[DFT (r2SCAN)] cubic manganese arsenide MnAs (Fm-3m): formation energy per atom = -0.40 eV atom⁻¹ [experiment: MnAs (P63/mmc): formation enthalpy = -14 kcal/mol (298 K)]
[hybrid DFT (HSE06)] MgCdTa4O12 (Cmmm): formation energy per atom = -2.76 eV atom⁻¹
[DFT (r2SCAN)] cubic lead titanium tin fluoride PbTi7Sn8F48 (Fm-3m): formation energy per atom = -3.04 eV atom⁻¹
[hybrid DFT (HSE06)] monoclinic SnGaCuSeS3 (Pc): formation energy per atom = -0.56 eV atom⁻¹
[DFT (r2SCAN)] hexagonal Hf-In compound Hf2In (P6_3/mmc): formation energy per atom = -0.18 eV atom⁻¹
[DFT (r2SCAN)] trigonal Fe-Co-Ga compound Fe2Co3Ga (P-3m1): formation energy per atom = -0.25 eV atom⁻¹
[r2SCAN+rVV10] rhombohedral ScAg3Sb2S6 (R3): formation energy per atom = -0.58 eV atom⁻¹
[DFT (r2SCAN)] monoclinic sodium tungsten oxide Na2WO4 (C2/c): formation energy per atom = -2.30 eV atom⁻¹ [experiment: Na2WO4 (Fd-3m): formation enthalpy = -370.2 kcal/mol (298 K)]
[r2SCAN+rVV10] CuSi2N3 (Cmc21): formation energy per atom = -0.92 eV atom⁻¹
[DFT (r2SCAN)] hexagonal Ir-Be compound IrBe3 (P6_3/mmc): formation energy per atom = -0.45 eV atom⁻¹
[DFT (r2SCAN)] HfV2 (P63/mmc): formation energy per atom = 0.02 eV atom⁻¹
[DFT (r2SCAN)] rhombohedral Hf31CaC16N16 (R3m): formation energy per atom = -1.53 eV atom⁻¹
[r2SCAN+rVV10] NiAs-type VTe: formation energy per atom = -0.63 eV atom⁻¹
[r2SCAN+rVV10] trigonal cesium palladium aluminum germanide Cs2Pd4Al3Ge2 (P-3m1): formation energy per atom = -0.59 eV atom⁻¹
[HSEsol] triclinic Be7Cu16PbGe7SiTe32 (P1): formation energy per atom = -0.24 eV atom⁻¹
[DFT (r2SCAN)] triclinic iridium sulfide IrS2 (P-1): formation energy per atom = -0.41 eV atom⁻¹ [experiment: IrS2 (Pnma): formation enthalpy = -33 kcal/mol (298 K)]
[DFT-PBEsol] monoclinic thorium chromium carbide Th2Cr2C3 (C2/m): formation energy per atom = -0.28 eV atom⁻¹
[r2SCAN+rVV10] Cs2CaPt2 (Ibam): formation energy per atom = -0.24 eV atom⁻¹
[r2SCAN+rVV10] orthorhombic Al3SbTe3 (Pmn2_1): formation energy per atom = -0.41 eV atom⁻¹
[DFT (r2SCAN)] triclinic titanium nitride Ti8N7 (P-1): formation energy per atom = -1.87 eV atom⁻¹
[DFT (r2SCAN)] CaTi(BO3)2 (R-3): formation energy per atom = -3.04 eV atom⁻¹
[r2SCAN+rVV10] orthorhombic LiAsO3 (Pnna): formation energy per atom = -1.74 eV atom⁻¹
[rev-vdW-DF2] orthorhombic ScO4N (Cmme): formation energy per atom = -1.72 eV atom⁻¹
[r2SCAN+rVV10] cubic calcium zinc sulfide CaZn4S5 (P2_13): formation energy per atom = -1.18 eV atom⁻¹